{"formula": "amorphous phase of InGaZnO4 (3 K/ps quench)", "case": "Zn atom (bonded to 4 O; 2.32 Å from the defect) at interstitial H (charge -1; as a hydroxyl; nearest metals Zn at 2.3 Å, Zn at 2.6 Å, Zn at 2.6 Å, In at 2.7 Å and Zn at 2.9 Å)", "xc": "DFT (r2SCAN)", "remark": "such values missed their lab check; a learned potential made the glass; metals trap two of the electrons, and in HSE06 such forms are almost never as stable as charge +1; includes a lasting rearrangement of the glass", "quadrupole coupling C_Q of ⁶⁷Zn [MHz]": 11.2, "field-gradient asymmetry η": 0.48}